Computed values

With r²SCAN, we obtain for monoclinic HfTi2Se4 (C2/m, #12) a sizes of spin moments (with spin-orbit coupling, Ti) of 0.88 μB.
Calculations on LiFePuO6 (P42nm) with r²SCAN+U yield a sizes of spin moments (with spin-orbit coupling, Fe) of 3.20 μB, a sizes of spin moments (with spin-orbit coupling, Pu) of 1.22 μB and a net spin moment (with spin-orbit coupling) of 4.97 μB per formula unit.
With r²SCAN+rVV10, we obtain for UOSeI (R3m) a sizes of spin moments (with spin-orbit coupling, U) of 0.90 μB and a net spin moment (with spin-orbit coupling) of 0.94 μB per formula unit.
With r²SCAN, we obtain for TaNb3V (C2/m) a sizes of spin moments (with spin-orbit coupling, V) of 1.60 μB.
With r²SCAN, we obtain for CaPtF5 (C2/c) a sizes of spin moments (with spin-orbit coupling, Pt) of 0.41 μB.
Calculations on Mn2FeIr (I-4m2) with r²SCAN yield a sizes of spin moments (with spin-orbit coupling, Mn) of 3.60 μB, a sizes of spin moments (with spin-orbit coupling, Fe) of 3.05 μB, a sizes of spin moments (with spin-orbit coupling, Ir) of 0.27 μB and a net spin moment (with spin-orbit coupling) of 3.19 μB per formula unit.
With r²SCAN, we obtain for Cr4PtGa17 (F-43m) a sizes of spin moments (with spin-orbit coupling, Cr) of 1.54 μB.
Calculations on Rb2FeSnCl6 (Immm) with r²SCAN+U+rVV10 yield a sizes of spin moments (with spin-orbit coupling, Fe) of 3.57 μB.
Calculations on monoclinic Na2CrHfS4 (P2/m, #10) with r²SCAN yield a sizes of spin moments (with spin-orbit coupling, Cr) of 3.38 μB.
With r²SCAN+U+rVV10, we obtain for monoclinic TlCaFeCl5 (C2/c, #15) a sizes of spin moments (with spin-orbit coupling, Fe) of 3.51 μB.
With r²SCAN+U, we obtain for trigonal Ba3PuTi2O9 (P-3m1, #164) a sizes of spin moments (with spin-orbit coupling, Pu) of 3.33 μB.
With r²SCAN+U+rVV10, we obtain for BiCrBr6 (C2) a sizes of spin moments (with spin-orbit coupling, Cr) of 2.90 μB and a net spin moment (with spin-orbit coupling) of 3.00 μB per formula unit.
With r²SCAN+rVV10, we obtain for cubic Rb4U3PuS12 (Im-3m, #229) a sizes of spin moments (with spin-orbit coupling, Pu) of 3.69 μB.
With r²SCAN, we obtain for Ni2IrSn (P4/mmm) a sizes of spin moments (with spin-orbit coupling, Ni) of 0.45 μB and a net spin moment (with spin-orbit coupling) of 0.90 μB per formula unit.
With r²SCAN+U+rVV10, we obtain for trigonal HgVSbCl6 (P312, #149) a sizes of spin moments (with spin-orbit coupling, V) of 1.79 μB and a net spin moment (with spin-orbit coupling) of 2.00 μB per formula unit.
Calculations on monoclinic Cs2NaZrI6 (C2/m, #12) with r²SCAN+rVV10 yield a sizes of spin moments (with spin-orbit coupling, Zr) of 0.66 μB.
With r²SCAN, we obtain for EuAu2AlSi (P4/nmm) a sizes of spin moments (with spin-orbit coupling, Eu) of 6.72 μB.
Calculations on tetragonal CrRh2Ir5 (I4/mmm, #139) with r²SCAN yield a sizes of spin moments (with spin-orbit coupling, Cr) of 2.29 μB, a sizes of spin moments (with spin-orbit coupling, Rh) of 0.17 μB, a sizes of spin moments (with spin-orbit coupling, Ir) of 0.18 μB and a net spin moment (with spin-orbit coupling) of 1.15 μB per formula unit.
With r²SCAN, we obtain for TiTaMn2 (P4/mmm) a sizes of spin moments (with spin-orbit coupling, Ti) of 0.36 μB, a sizes of spin moments (with spin-orbit coupling, Ta) of 0.23 μB, a sizes of spin moments (with spin-orbit coupling, Mn) of 0.74 μB and a net spin moment (with spin-orbit coupling) of 0.63 μB per formula unit.
Calculations on hexagonal TiAuAl (P63/mmc, #194) with r²SCAN yield a sizes of spin moments (with spin-orbit coupling, Ti) of 0.79 μB.
Calculations on orthorhombic RbLiNpTe3 (Cmcm, #63) with r²SCAN+rVV10 yield a sizes of spin moments (with spin-orbit coupling, Np) of 3.13 μB.
Calculations on tetragonal TiVPt14 (P4/mmm, #123) with r²SCAN yield a sizes of spin moments (with spin-orbit coupling, V) of 1.17 μB.
Calculations on tetragonal YbTcIrSi2 (I-4m2, #119) with r²SCAN yield a sizes of spin moments (with spin-orbit coupling, Yb) of 0.19 μB.
Calculations on SrPu(PO4)2 (C2/m) with r²SCAN yield a sizes of spin moments (with spin-orbit coupling, Pu) of 3.39 μB and a net spin moment (with spin-orbit coupling) of 3.85 μB per formula unit.
Calculations on Cu2Pt3O8 (C2/m) with r²SCAN+U yield a sizes of spin moments (with spin-orbit coupling, Cu) of 0.67 μB.
With r²SCAN, we obtain for monoclinic Sc3Am(BO3)4 (C2, #5) a sizes of spin moments (with spin-orbit coupling, Am) of 5.31 μB and a net spin moment (with spin-orbit coupling) of 5.84 μB per formula unit.
Calculations on tetragonal Ba2SrCu2HgO6 (P4/mmm, #123) with r²SCAN+U yield a sizes of spin moments (with spin-orbit coupling, Cu) of 0.55 μB.
Calculations on Rb2MgPu2S6 (C2/m) with r²SCAN+rVV10 yield a sizes of spin moments (with spin-orbit coupling, Pu) of 3.81 μB and a net spin moment (with spin-orbit coupling) of 7.72 μB per formula unit.
Calculations on monoclinic K2Fe2NpO6 (Cm, #8) with r²SCAN+U yield a sizes of spin moments (with spin-orbit coupling, Fe) of 3.46 μB and a sizes of spin moments (with spin-orbit coupling, Np) of 0.99 μB.
Calculations on trigonal Ba3In2PuO9 (P-3m1, #164) with r²SCAN yield a sizes of spin moments (with spin-orbit coupling, Pu) of 1.86 μB.
With r²SCAN, we obtain for tetragonal RaGdB12 (P4/mmm, #123) a sizes of spin moments (with spin-orbit coupling, Gd) of 6.98 μB.
Calculations on triclinic Ac2CrTeO8 (P-1, #2) with r²SCAN yield a sizes of spin moments (with spin-orbit coupling, Cr) of 1.66 μB.